Relaxed structures from a DFT study of Ru(chd)(CO)3 adsorbed on Al-terminated RuAl(100) precovered with 22.3 Ru per nm²

They can include metastable forms and reference structures, such as a clean host or a free molecule. Learned potentials proposed many of the starting structures, and made any amorphous part.

A slab (Al72C9H8O3Ru91, net moment 1.2 μB), relaxed in rev-vdW-DF2 with the first 72 atoms held:
183
Lattice="12.6974 0 0 0 12.6974 0 0 0 30" pbc="T T F"
Al 0 0 6
Al 4.233 0 6
Al 8.465 0 6
Al 2.116 2.116 6
Al 6.349 2.116 6
Al 10.581 2.116 6
Al 0 4.233 6
Al 4.233 4.233 6
Al 8.465 4.233 6
Al 2.116 6.349 6
Al 6.349 6.349 6
Al 10.581 6.349 6
Al 0 8.465 6
Al 4.233 8.465 6
Al 8.465 8.465 6
Al 2.116 10.581 6
Al 6.349 10.581 6
Al 10.581 10.581 6
Ru 2.116 0 7.496
Ru 6.349 0 7.496
Ru 10.581 0 7.496
Ru 0 2.116 7.496
Ru 4.233 2.116 7.496
Ru 8.465 2.116 7.496
Ru 2.116 4.233 7.496
Ru 6.349 4.233 7.496
Ru 10.581 4.233 7.496
Ru 0 6.349 7.496
Ru 4.233 6.349 7.496
Ru 8.465 6.349 7.496
Ru 2.116 8.465 7.496
Ru 6.349 8.465 7.496
Ru 10.581 8.465 7.496
Ru 0 10.581 7.496
Ru 4.233 10.581 7.496
Ru 8.465 10.581 7.496
Al 0 0 8.993
Al 4.233 0 8.993
Al 8.465 0 8.993
Al 2.116 2.116 8.993
Al 6.349 2.116 8.993
Al 10.581 2.116 8.993
Al 0 4.233 8.993
Al 4.233 4.233 8.993
Al 8.465 4.233 8.993
Al 2.116 6.349 8.993
Al 6.349 6.349 8.993
Al 10.581 6.349 8.993
Al 0 8.465 8.993
Al 4.233 8.465 8.993
Al 8.465 8.465 8.993
Al 2.116 10.581 8.993
Al 6.349 10.581 8.993
Al 10.581 10.581 8.993
Ru 2.116 0 10.489
Ru 6.349 0 10.489
Ru 10.581 0 10.489
Ru 0 2.116 10.489
Ru 4.233 2.116 10.489
Ru 8.465 2.116 10.489
Ru 2.116 4.233 10.489
Ru 6.349 4.233 10.489
Ru 10.581 4.233 10.489
Ru 0 6.349 10.489
Ru 4.233 6.349 10.489
Ru 8.465 6.349 10.489
Ru 2.116 8.465 10.489
Ru 6.349 8.465 10.489
Ru 10.581 8.465 10.489
Ru 0 10.581 10.489
Ru 4.233 10.581 10.489
Ru 8.465 10.581 10.489
Al 10.551 6.328 11.939
Al 12.679 8.494 11.947
Al 6.333 10.561 11.946
Al 8.497 12.677 11.942
Al 0.017 0.01 11.993
Al 4.221 0.022 11.961
Al 2.127 2.123 11.983
Al 6.362 2.131 11.955
Al 10.627 2.09 11.963
Al 0.02 4.207 11.955
Al 8.463 4.222 11.956
Al 4.245 4.255 11.982
Al 6.332 6.344 11.978
Al 2.132 6.362 11.958
Al 8.423 8.439 11.952
Al 4.214 8.467 11.967
Al 2.097 10.615 11.974
Al 10.589 10.585 11.959
Ru 8.535 2.067 13.447
Ru 12.672 6.353 13.397
Ru 10.511 8.439 13.432
Ru 8.442 10.543 13.442
Ru 6.384 12.688 13.416
Ru 4.269 2.155 13.502
Ru 6.367 4.231 13.519
Ru 10.607 4.185 13.454
Ru 2.139 4.258 13.504
Ru 8.438 6.311 13.5
Ru 4.216 6.38 13.544
Ru 2.064 8.52 13.484
Ru 6.298 8.451 13.51
Ru 4.206 10.613 13.467
Ru 12.686 10.607 13.535
Ru 10.618 12.678 13.524
Ru 2.129 0.04 13.555
Ru 0.049 2.119 13.566
Al 4.323 0.038 14.833
Al 6.463 2.06 14.82
Al 8.542 4.109 14.844
Al 10.595 6.305 14.806
Al 2.017 6.415 14.814
Al 12.558 8.435 14.801
Al 10.498 10.507 14.849
Al 6.338 10.594 14.839
Al 0.003 4.307 14.854
Al 8.377 8.425 14.904
Al 4.128 8.587 14.9
Al 8.491 12.634 14.851
Al 0.038 0.014 15.007
Al 10.651 2.066 14.958
Al 2.229 2.215 14.957
Al 4.264 4.266 14.956
Al 6.319 6.338 14.959
Al 2.118 10.648 14.969
Ru 8.61 6.11 16.42
Ru 3.939 6.603 16.53
Ru 10.437 8.337 16.515
Ru 1.732 8.422 16.479
Ru 8.381 10.5 16.523
Ru 6.473 12.68 16.479
Ru 2.489 0.22 16.635
Ru 4.595 2 16.579
Ru 8.568 1.979 16.593
Ru 0.203 2.42 16.608
Ru 6.636 3.986 16.56
Ru 10.649 4.237 16.562
Ru 1.944 4.595 16.614
Ru 12.551 6.396 16.561
Ru 6.118 8.608 16.551
Ru 12.388 10.365 16.585
Ru 4.402 10.828 16.555
Ru 10.41 12.418 16.619
Ru 0.076 0.006 17.515
Ru 4.313 4.338 17.494
Ru 6.295 6.257 17.594
Ru 1.98 10.693 17.555
Ru 10.79 1.958 17.762
Ru 2.45 2.461 17.775
Ru 8.263 8.165 17.91
Ru 3.839 8.682 17.888
Ru 6.605 1.968 18.122
Ru 8.621 4.18 18.123
Ru 10.516 6.28 18.094
Ru 12.396 8.385 18.149
Ru 10.386 10.319 18.105
Ru 8.412 12.505 18.149
Ru 4.666 0.048 18.219
Ru 12.637 4.439 18.17
Ru 1.921 6.625 18.19
Ru 6.435 10.624 18.181
C 7.564 6.843 19.275
C 3.996 7.68 19.606
Ru 5.902 8.105 19.729
O 8.112 5.825 19.769
O 3.098 6.941 20.041
C 6.745 11.911 19.95
H 7.731 12.51 19.987
C 5.52 0.013 20.177
H 3.883 10.429 20.159
H 5.75 1.083 20.374
C 6.866 10.568 20.445
H 7.879 10.203 20.633
C 5.772 9.876 21.094
C 4.429 10.607 21.101
H 3.614 12.618 21.223
C 5.903 7.105 21.306
C 4.601 12.127 21.252
H 3.794 10.209 21.906
H 6.053 9.478 22.076
H 5.042 12.36 22.242
O 5.862 6.495 22.287

A slab (Al72C9H8O3Ru91, net moment 0.7 μB), relaxed in rev-vdW-DF2 with the first 72 atoms held:
183
Lattice="12.6974 0 0 0 12.6974 0 0 0 30" pbc="T T F"
Al 0 0 6
Al 4.233 0 6
Al 8.465 0 6
Al 2.116 2.116 6
Al 6.349 2.116 6
Al 10.581 2.116 6
Al 0 4.233 6
Al 4.233 4.233 6
Al 8.465 4.233 6
Al 2.116 6.349 6
Al 6.349 6.349 6
Al 10.581 6.349 6
Al 0 8.465 6
Al 4.233 8.465 6
Al 8.465 8.465 6
Al 2.116 10.581 6
Al 6.349 10.581 6
Al 10.581 10.581 6
Ru 2.116 0 7.496
Ru 6.349 0 7.496
Ru 10.581 0 7.496
Ru 0 2.116 7.496
Ru 4.233 2.116 7.496
Ru 8.465 2.116 7.496
Ru 2.116 4.233 7.496
Ru 6.349 4.233 7.496
Ru 10.581 4.233 7.496
Ru 0 6.349 7.496
Ru 4.233 6.349 7.496
Ru 8.465 6.349 7.496
Ru 2.116 8.465 7.496
Ru 6.349 8.465 7.496
Ru 10.581 8.465 7.496
Ru 0 10.581 7.496
Ru 4.233 10.581 7.496
Ru 8.465 10.581 7.496
Al 0 0 8.993
Al 4.233 0 8.993
Al 8.465 0 8.993
Al 2.116 2.116 8.993
Al 6.349 2.116 8.993
Al 10.581 2.116 8.993
Al 0 4.233 8.993
Al 4.233 4.233 8.993
Al 8.465 4.233 8.993
Al 2.116 6.349 8.993
Al 6.349 6.349 8.993
Al 10.581 6.349 8.993
Al 0 8.465 8.993
Al 4.233 8.465 8.993
Al 8.465 8.465 8.993
Al 2.116 10.581 8.993
Al 6.349 10.581 8.993
Al 10.581 10.581 8.993
Ru 2.116 0 10.489
Ru 6.349 0 10.489
Ru 10.581 0 10.489
Ru 0 2.116 10.489
Ru 4.233 2.116 10.489
Ru 8.465 2.116 10.489
Ru 2.116 4.233 10.489
Ru 6.349 4.233 10.489
Ru 10.581 4.233 10.489
Ru 0 6.349 10.489
Ru 4.233 6.349 10.489
Ru 8.465 6.349 10.489
Ru 2.116 8.465 10.489
Ru 6.349 8.465 10.489
Ru 10.581 8.465 10.489
Ru 0 10.581 10.489
Ru 4.233 10.581 10.489
Ru 8.465 10.581 10.489
Al 4.208 0.025 11.945
Al 2.144 6.373 11.949
Al 6.326 10.559 11.948
Al 2.121 2.126 11.961
Al 6.37 2.136 11.954
Al 10.606 2.086 11.971
Al 0.021 4.211 11.951
Al 8.476 4.225 11.97
Al 4.273 4.261 11.966
Al 6.358 6.342 11.985
Al 10.562 6.329 11.955
Al 8.442 8.43 11.967
Al 4.228 8.468 11.962
Al 12.676 8.489 11.952
Al 2.074 10.611 11.962
Al 10.569 10.574 11.97
Al 8.48 12.678 11.956
Al 12.689 12.696 11.983
Ru 0.011 6.351 13.403
Ru 4.168 10.624 13.446
Ru 6.33 12.69 13.412
Ru 2.094 0.046 13.519
Ru 0.03 2.103 13.525
Ru 8.513 2.081 13.478
Ru 4.268 2.165 13.463
Ru 6.402 4.242 13.539
Ru 10.623 4.183 13.472
Ru 2.182 4.272 13.456
Ru 8.467 6.309 13.542
Ru 4.263 6.381 13.527
Ru 6.329 8.443 13.522
Ru 10.531 8.424 13.473
Ru 2.079 8.525 13.463
Ru 8.413 10.518 13.471
Ru 12.646 10.596 13.537
Ru 10.582 12.662 13.536
Al 4.233 0.051 14.832
Al 6.402 2.079 14.82
Al 0.088 4.266 14.805
Al 10.639 6.279 14.838
Al 2.103 6.41 14.812
Al 12.629 8.429 14.825
Al 4.167 8.579 14.847
Al 6.243 10.592 14.818
Al 8.407 12.618 14.806
Al 2.22 2.222 14.878
Al 8.593 4.121 14.916
Al 4.313 4.288 14.948
Al 10.446 10.472 14.89
Al 2.045 10.685 14.937
Al 12.684 0.011 14.989
Al 10.633 2.074 14.959
Al 6.377 6.344 15.003
Al 8.416 8.397 14.97
Ru 1.973 8.526 16.423
Ru 8.398 1.808 16.547
Ru 4.439 2.109 16.533
Ru 2.134 4.426 16.495
Ru 0.057 6.335 16.468
Ru 4.06 6.665 16.542
Ru 8.135 10.607 16.535
Ru 6.291 12.676 16.469
Ru 2.325 0.318 16.62
Ru 0.299 2.356 16.572
Ru 6.665 3.968 16.62
Ru 10.917 4.287 16.552
Ru 8.766 6.042 16.633
Ru 10.648 8.209 16.562
Ru 12.36 10.372 16.586
Ru 4.173 10.745 16.567
Ru 10.275 12.384 16.61
Ru 5.997 8.714 16.667
Ru 12.647 0.01 17.495
Ru 6.386 6.346 17.513
Ru 10.725 1.944 17.551
Ru 4.445 4.428 17.616
Ru 8.298 8.299 17.575
Ru 1.88 10.779 17.644
Ru 8.827 3.88 17.959
Ru 2.05 6.588 18.033
Ru 10.208 10.28 17.986
Ru 4.381 0.148 18.127
Ru 6.461 1.892 18.141
Ru 2.416 2.436 18.072
Ru 12.685 8.332 18.059
Ru 3.849 8.699 18.145
Ru 0.237 4.38 18.229
Ru 10.835 6.218 18.226
Ru 6.134 10.796 18.172
Ru 8.196 12.499 18.165
H 0.159 2.044 19.818
C 1.921 7.575 19.769
C 0.905 2.833 19.934
H 3.055 5.107 19.95
Ru 0.216 6.574 20.117
O 2.761 8.397 20.143
C 2.278 2.415 20.175
C 10.816 6.408 20.239
H 2.372 1.338 20.387
C 0.39 4.09 20.487
H 4.199 3.145 20.867
H 12.066 3.999 20.873
C 2.766 4.773 20.97
C 3.128 3.288 21.08
O 9.964 6.42 21.058
C 1.283 4.997 21.198
H 3.36 5.376 21.672
C 0.004 7.54 21.717
H 2.965 2.94 22.119
H 1.023 5.146 22.253
O 12.59 8.14 22.698

A slab (Al72C9H8O3Ru91, net moment 1.4 μB), relaxed in rev-vdW-DF2 with the first 72 atoms held:
183
Lattice="12.6974 0 0 0 12.6974 0 0 0 30" pbc="T T F"
Al 0 0 6
Al 4.233 0 6
Al 8.465 0 6
Al 2.116 2.116 6
Al 6.349 2.116 6
Al 10.581 2.116 6
Al 0 4.233 6
Al 4.233 4.233 6
Al 8.465 4.233 6
Al 2.116 6.349 6
Al 6.349 6.349 6
Al 10.581 6.349 6
Al 0 8.465 6
Al 4.233 8.465 6
Al 8.465 8.465 6
Al 2.116 10.581 6
Al 6.349 10.581 6
Al 10.581 10.581 6
Ru 2.116 0 7.496
Ru 6.349 0 7.496
Ru 10.581 0 7.496
Ru 0 2.116 7.496
Ru 4.233 2.116 7.496
Ru 8.465 2.116 7.496
Ru 2.116 4.233 7.496
Ru 6.349 4.233 7.496
Ru 10.581 4.233 7.496
Ru 0 6.349 7.496
Ru 4.233 6.349 7.496
Ru 8.465 6.349 7.496
Ru 2.116 8.465 7.496
Ru 6.349 8.465 7.496
Ru 10.581 8.465 7.496
Ru 0 10.581 7.496
Ru 4.233 10.581 7.496
Ru 8.465 10.581 7.496
Al 0 0 8.993
Al 4.233 0 8.993
Al 8.465 0 8.993
Al 2.116 2.116 8.993
Al 6.349 2.116 8.993
Al 10.581 2.116 8.993
Al 0 4.233 8.993
Al 4.233 4.233 8.993
Al 8.465 4.233 8.993
Al 2.116 6.349 8.993
Al 6.349 6.349 8.993
Al 10.581 6.349 8.993
Al 0 8.465 8.993
Al 4.233 8.465 8.993
Al 8.465 8.465 8.993
Al 2.116 10.581 8.993
Al 6.349 10.581 8.993
Al 10.581 10.581 8.993
Ru 2.116 0 10.489
Ru 6.349 0 10.489
Ru 10.581 0 10.489
Ru 0 2.116 10.489
Ru 4.233 2.116 10.489
Ru 8.465 2.116 10.489
Ru 2.116 4.233 10.489
Ru 6.349 4.233 10.489
Ru 10.581 4.233 10.489
Ru 0 6.349 10.489
Ru 4.233 6.349 10.489
Ru 8.465 6.349 10.489
Ru 2.116 8.465 10.489
Ru 6.349 8.465 10.489
Ru 10.581 8.465 10.489
Ru 0 10.581 10.489
Ru 4.233 10.581 10.489
Ru 8.465 10.581 10.489
Al 6.352 2.18 11.931
Al 0.005 4.187 11.943
Al 8.458 4.26 11.949
Al 4.203 0 11.953
Al 2.113 2.093 11.955
Al 10.596 2.082 11.953
Al 4.237 4.262 11.951
Al 2.138 6.35 11.961
Al 10.56 6.348 11.955
Al 6.341 6.397 11.978
Al 4.241 8.466 11.992
Al 8.447 8.471 11.981
Al 12.694 8.461 11.969
Al 2.095 10.572 11.99
Al 6.35 10.58 11.962
Al 10.591 10.571 11.979
Al 0.003 12.652 11.983
Al 8.499 12.692 11.952
Ru 6.357 0.106 13.376
Ru 4.242 2.168 13.444
Ru 8.48 2.162 13.436
Ru 2.129 4.209 13.45
Ru 10.579 4.191 13.435
Ru 12.693 6.278 13.414
Ru 0.008 2.043 13.488
Ru 6.347 4.315 13.487
Ru 4.248 6.364 13.536
Ru 8.437 6.369 13.495
Ru 2.109 8.441 13.515
Ru 10.561 8.449 13.497
Ru 4.202 10.585 13.501
Ru 8.489 10.579 13.509
Ru 2.1 12.669 13.528
Ru 10.608 12.651 13.523
Ru 6.35 8.524 13.598
Ru 12.679 10.513 13.586
Al 6.344 10.839 14.74
Al 4.266 0.089 14.794
Al 8.461 0.095 14.794
Al 6.373 2.235 14.84
Al 0.015 4.142 14.834
Al 10.584 6.257 14.822
Al 12.674 8.276 14.85
Al 2.14 2.117 14.862
Al 10.594 2.079 14.877
Al 8.455 4.246 14.904
Al 4.242 4.261 14.916
Al 2.08 6.261 14.862
Al 6.373 6.423 15.027
Al 8.535 8.436 15.019
Al 4.154 8.453 14.966
Al 2.11 10.538 14.98
Al 10.537 10.504 15.024
Al 0.004 12.589 14.987
Ru 10.644 4.131 16.443
Ru 6.286 9.053 16.365
Ru 6.369 0.237 16.466
Ru 8.478 2.149 16.505
Ru 4.285 2.195 16.488
Ru 2.084 4.13 16.543
Ru 12.694 6.087 16.539
Ru 8.297 10.944 16.512
Ru 10.413 0.074 16.611
Ru 2.352 0.164 16.589
Ru 0.066 2.051 16.556
Ru 8.671 6.154 16.578
Ru 10.733 8.003 16.61
Ru 1.915 8.115 16.624
Ru 12.598 10.052 16.631
Ru 4.402 10.948 16.561
Ru 6.374 4.327 16.675
Ru 4.008 6.164 16.679
Ru 4.171 8.61 17.541
Ru 2.151 10.507 17.536
Ru 0.074 12.384 17.543
Ru 6.257 6.86 17.58
Ru 8.386 8.648 17.622
Ru 10.397 10.427 17.737
Ru 10.596 2.184 18.015
Ru 8.303 0.206 18.128
Ru 4.414 0.27 18.128
Ru 6.354 2.148 18.082
Ru 2.293 2.166 18.099
Ru 12.65 3.975 18.081
Ru 6.36 11.026 18.145
Ru 8.641 4.05 18.196
Ru 4.174 4.06 18.19
Ru 1.943 6.113 18.175
Ru 0.027 7.947 18.267
Ru 10.736 5.954 18.359
C 10.072 7.922 18.67
C 6.774 5.041 18.759
Ru 8.22 6.55 19.223
O 10.879 8.782 19.282
O 5.769 4.622 19.469
H 11.862 6.209 19.704
C 10.79 2.716 20.05
C 12.148 3.349 20.093
C 9.623 3.605 20.179
H 0.221 2.601 20.343
C 9.851 5.038 20.296
C 7.303 7.611 20.477
H 10.681 1.74 20.552
C 11.194 5.599 20.606
H 8.752 3.205 20.709
H 9.021 5.57 20.845
C 12.225 4.557 21.02
H 0.538 4.997 21.017
H 11.112 6.462 21.284
O 6.744 8.26 21.261
H 12.004 4.245 22.062

A slab (Al72C9H8O3Ru91, net moment 2.6 μB), relaxed in rev-vdW-DF2 with the first 72 atoms held:
183
Lattice="12.6974 0 0 0 12.6974 0 0 0 30" pbc="T T F"
Al 0 0 6
Al 4.233 0 6
Al 8.465 0 6
Al 2.116 2.116 6
Al 6.349 2.116 6
Al 10.581 2.116 6
Al 0 4.233 6
Al 4.233 4.233 6
Al 8.465 4.233 6
Al 2.116 6.349 6
Al 6.349 6.349 6
Al 10.581 6.349 6
Al 0 8.465 6
Al 4.233 8.465 6
Al 8.465 8.465 6
Al 2.116 10.581 6
Al 6.349 10.581 6
Al 10.581 10.581 6
Ru 2.116 0 7.496
Ru 6.349 0 7.496
Ru 10.581 0 7.496
Ru 0 2.116 7.496
Ru 4.233 2.116 7.496
Ru 8.465 2.116 7.496
Ru 2.116 4.233 7.496
Ru 6.349 4.233 7.496
Ru 10.581 4.233 7.496
Ru 0 6.349 7.496
Ru 4.233 6.349 7.496
Ru 8.465 6.349 7.496
Ru 2.116 8.465 7.496
Ru 6.349 8.465 7.496
Ru 10.581 8.465 7.496
Ru 0 10.581 7.496
Ru 4.233 10.581 7.496
Ru 8.465 10.581 7.496
Al 0 0 8.993
Al 4.233 0 8.993
Al 8.465 0 8.993
Al 2.116 2.116 8.993
Al 6.349 2.116 8.993
Al 10.581 2.116 8.993
Al 0 4.233 8.993
Al 4.233 4.233 8.993
Al 8.465 4.233 8.993
Al 2.116 6.349 8.993
Al 6.349 6.349 8.993
Al 10.581 6.349 8.993
Al 0 8.465 8.993
Al 4.233 8.465 8.993
Al 8.465 8.465 8.993
Al 2.116 10.581 8.993
Al 6.349 10.581 8.993
Al 10.581 10.581 8.993
Ru 2.116 0 10.489
Ru 6.349 0 10.489
Ru 10.581 0 10.489
Ru 0 2.116 10.489
Ru 4.233 2.116 10.489
Ru 8.465 2.116 10.489
Ru 2.116 4.233 10.489
Ru 6.349 4.233 10.489
Ru 10.581 4.233 10.489
Ru 0 6.349 10.489
Ru 4.233 6.349 10.489
Ru 8.465 6.349 10.489
Ru 2.116 8.465 10.489
Ru 6.349 8.465 10.489
Ru 10.581 8.465 10.489
Ru 0 10.581 10.489
Ru 4.233 10.581 10.489
Ru 8.465 10.581 10.489
Al 10.609 2.105 11.948
Al 8.432 4.242 11.949
Al 10.536 6.355 11.939
Al 10.61 10.583 11.95
Al 8.516 12.696 11.934
Al 4.232 0.001 11.969
Al 2.125 2.101 11.981
Al 6.34 2.144 11.956
Al 0.003 4.211 11.951
Al 4.225 4.244 11.984
Al 2.116 6.348 11.97
Al 6.303 6.351 11.982
Al 0 8.488 11.958
Al 4.226 8.452 11.988
Al 8.44 8.458 11.953
Al 2.121 10.597 11.992
Al 6.348 10.556 11.955
Al 0.05 12.691 11.98
Ru 6.435 0.002 13.397
Ru 8.498 2.122 13.43
Ru 10.541 4.227 13.422
Ru 12.628 6.347 13.407
Ru 8.507 10.575 13.442
Ru 0.032 2.097 13.504
Ru 4.229 2.135 13.516
Ru 2.104 4.21 13.509
Ru 6.315 4.254 13.525
Ru 8.392 6.354 13.48
Ru 2.103 8.477 13.511
Ru 6.323 8.452 13.53
Ru 10.548 8.476 13.451
Ru 0.023 10.595 13.535
Ru 4.244 10.566 13.511
Ru 10.658 12.685 13.468
Ru 2.176 0.008 13.595
Ru 4.173 6.346 13.586
Al 4.453 0.005 14.794
Al 6.423 2.093 14.813
Al 12.607 4.257 14.813
Al 1.928 6.337 14.822
Al 10.481 6.341 14.819
Al 12.616 8.436 14.835
Al 6.44 10.612 14.818
Al 8.576 12.692 14.83
Al 10.593 2.106 14.856
Al 8.452 4.245 14.867
Al 8.45 8.467 14.883
Al 10.602 10.587 14.914
Al 0.062 0.012 15.005
Al 2.098 2.152 15.026
Al 4.191 4.201 14.984
Al 6.269 6.356 14.988
Al 4.2 8.492 14.977
Al 2.132 10.552 14.974
Ru 8.527 2.097 16.44
Ru 2.694 0.02 16.511
Ru 6.591 0.005 16.497
Ru 12.474 2.312 16.534
Ru 10.491 4.273 16.498
Ru 12.45 6.328 16.481
Ru 10.484 8.394 16.505
Ru 8.532 10.612 16.507
Ru 10.588 0.003 16.591
Ru 4.582 1.953 16.599
Ru 6.458 4.055 16.569
Ru 1.74 4.386 16.619
Ru 3.702 6.34 16.57
Ru 8.444 6.344 16.601
Ru 1.755 8.265 16.615
Ru 6.492 8.671 16.612
Ru 12.567 10.347 16.64
Ru 4.598 10.764 16.581
Ru 6.041 6.367 17.532
Ru 2.251 10.52 17.532
Ru 0.457 12.661 17.536
Ru 4.086 4.17 17.599
Ru 4.122 8.53 17.567
Ru 2.258 2.161 17.65
Ru 6.669 2.035 18.113
Ru 8.477 4.077 18.056
Ru 10.493 6.319 18.086
Ru 8.52 8.547 18.079
Ru 10.476 10.447 18.127
Ru 6.601 10.742 18.131
Ru 8.574 0.029 18.171
Ru 10.376 2.26 18.176
Ru 12.398 4.363 18.196
Ru 1.617 6.339 18.204
Ru 12.42 8.26 18.154
Ru 4.699 12.685 18.192
C 12.382 1.667 18.6
O 0.476 2.512 19.237
Ru 11.16 0.011 19.329
H 7.974 12.409 19.835
C 7.145 2.509 20.14
C 8.418 3.277 20.052
C 10.486 10.785 20.069
C 9.69 2.533 20.226
H 6.289 3.162 20.38
H 8.417 4.274 20.539
C 8.384 0.393 20.726
C 9.713 1.119 20.669
H 10.493 3.135 20.674
C 12.355 12.544 20.774
H 6.262 0.725 21.02
C 7.203 1.299 21.059
O 10.249 10.339 21.139
H 8.473 12.254 21.439
H 10.246 1.001 21.623
O 0.389 12.458 21.666
H 7.327 1.648 22.106

A slab (Al72Ru90, net moment 5.9 μB), relaxed in rev-vdW-DF2 with the first 72 atoms held:
162
Lattice="12.6974 0 0 0 12.6974 0 0 0 30" pbc="T T F"
Al 0 0 6
Al 4.233 0 6
Al 8.465 0 6
Al 2.116 2.116 6
Al 6.349 2.116 6
Al 10.581 2.116 6
Al 0 4.233 6
Al 4.233 4.233 6
Al 8.465 4.233 6
Al 2.116 6.349 6
Al 6.349 6.349 6
Al 10.581 6.349 6
Al 0 8.465 6
Al 4.233 8.465 6
Al 8.465 8.465 6
Al 2.116 10.581 6
Al 6.349 10.581 6
Al 10.581 10.581 6
Ru 2.116 0 7.496
Ru 6.349 0 7.496
Ru 10.581 0 7.496
Ru 0 2.116 7.496
Ru 4.233 2.116 7.496
Ru 8.465 2.116 7.496
Ru 2.116 4.233 7.496
Ru 6.349 4.233 7.496
Ru 10.581 4.233 7.496
Ru 0 6.349 7.496
Ru 4.233 6.349 7.496
Ru 8.465 6.349 7.496
Ru 2.116 8.465 7.496
Ru 6.349 8.465 7.496
Ru 10.581 8.465 7.496
Ru 0 10.581 7.496
Ru 4.233 10.581 7.496
Ru 8.465 10.581 7.496
Al 0 0 8.993
Al 4.233 0 8.993
Al 8.465 0 8.993
Al 2.116 2.116 8.993
Al 6.349 2.116 8.993
Al 10.581 2.116 8.993
Al 0 4.233 8.993
Al 4.233 4.233 8.993
Al 8.465 4.233 8.993
Al 2.116 6.349 8.993
Al 6.349 6.349 8.993
Al 10.581 6.349 8.993
Al 0 8.465 8.993
Al 4.233 8.465 8.993
Al 8.465 8.465 8.993
Al 2.116 10.581 8.993
Al 6.349 10.581 8.993
Al 10.581 10.581 8.993
Ru 2.116 0 10.489
Ru 6.349 0 10.489
Ru 10.581 0 10.489
Ru 0 2.116 10.489
Ru 4.233 2.116 10.489
Ru 8.465 2.116 10.489
Ru 2.116 4.233 10.489
Ru 6.349 4.233 10.489
Ru 10.581 4.233 10.489
Ru 0 6.349 10.489
Ru 4.233 6.349 10.489
Ru 8.465 6.349 10.489
Ru 2.116 8.465 10.489
Ru 6.349 8.465 10.489
Ru 10.581 8.465 10.489
Ru 0 10.581 10.489
Ru 4.233 10.581 10.489
Ru 8.465 10.581 10.489
Al 8.51 0 11.937
Al 10.608 2.108 11.949
Al 8.438 4.241 11.949
Al 10.536 6.349 11.937
Al 8.438 8.457 11.949
Al 10.608 10.589 11.949
Al 0.044 0 11.979
Al 4.231 0 11.967
Al 2.122 2.103 11.984
Al 6.346 2.14 11.954
Al 0.003 4.209 11.954
Al 4.227 4.246 11.984
Al 2.118 6.349 11.967
Al 6.305 6.349 11.979
Al 0.003 8.489 11.954
Al 4.227 8.451 11.983
Al 2.121 10.595 11.984
Al 6.346 10.557 11.954
Ru 6.416 0 13.404
Ru 8.499 2.123 13.439
Ru 10.547 4.225 13.439
Ru 12.63 6.349 13.404
Ru 10.547 8.472 13.439
Ru 8.499 10.573 13.439
Ru 10.657 0 13.483
Ru 0.026 2.099 13.525
Ru 4.24 2.134 13.506
Ru 2.109 4.215 13.506
Ru 6.323 4.25 13.525
Ru 8.389 6.349 13.483
Ru 6.322 8.447 13.525
Ru 2.109 8.482 13.506
Ru 0.026 10.599 13.525
Ru 4.24 10.564 13.506
Ru 2.166 0 13.577
Ru 4.183 6.349 13.577
Al 4.405 0 14.807
Al 8.565 0 14.809
Al 6.423 2.096 14.813
Al 12.624 4.253 14.813
Al 1.944 6.349 14.807
Al 10.481 6.348 14.809
Al 12.623 8.445 14.813
Al 6.422 10.601 14.813
Al 10.598 2.115 14.875
Al 8.449 4.233 14.875
Al 8.448 8.463 14.876
Al 10.597 10.582 14.875
Al 0.086 0 14.994
Al 2.143 2.145 14.977
Al 4.206 4.205 14.977
Al 6.263 6.348 14.994
Al 4.205 8.493 14.977
Al 2.142 10.553 14.977
Ru 6.596 0 16.456
Ru 8.538 2.084 16.489
Ru 10.508 4.263 16.489
Ru 12.449 6.349 16.456
Ru 10.508 8.433 16.489
Ru 8.537 10.612 16.489
Ru 2.633 0.001 16.567
Ru 10.604 -0.001 16.588
Ru 4.587 1.93 16.594
Ru 12.56 2.326 16.617
Ru 6.488 4.022 16.617
Ru 1.763 4.42 16.594
Ru 8.442 6.347 16.588
Ru 3.716 6.35 16.568
Ru 1.762 8.278 16.594
Ru 6.485 8.675 16.617
Ru 12.558 10.37 16.616
Ru 4.585 10.768 16.594
Ru 6.06 6.348 17.529
Ru 0.288 12.696 17.529
Ru 2.239 2.192 17.574
Ru 4.113 4.159 17.573
Ru 4.109 8.541 17.575
Ru 2.236 10.508 17.573
Ru 8.573 -0.001 18.065
Ru 6.63 1.928 18.14
Ru 10.508 2.209 18.052
Ru 8.539 4.137 18.053
Ru 12.417 4.42 18.139
Ru 10.473 6.349 18.065
Ru 12.416 8.276 18.14
Ru 8.538 8.558 18.052
Ru 10.507 10.486 18.053
Ru 6.629 10.769 18.139
Ru 4.761 0 18.201
Ru 1.587 6.349 18.202
